Q: What does HSE06 give for the V_O–V_O center in polar orthorhombic HfO2 [Pca21] (charge +1, spin 1/2, on the O site with 3 Hf at a mean 2.10 Å and the O site with 4 Hf at a mean 2.18 Å, about C1 symmetry, nucleus: Hf with 5 O at 2.01 to 2.20 Å, 3.92 Å from the atom with the most spin) (remark: hardly checked against measurements for such a metal; the electron may be partly the host's own; the orbital term is left out, and may be large; the isotropic part lacks core polarization)?
A: The hafnium-177 hyperfine interaction tensor eigenvalue closest to zero is -18.4 MHz, the intermediate-magnitude principal value of the ¹⁷⁷Hf hyperfine tensor is -35.9 MHz and the ¹⁷⁷Hf A-tensor eigenvalue of largest magnitude is -41.5 MHz.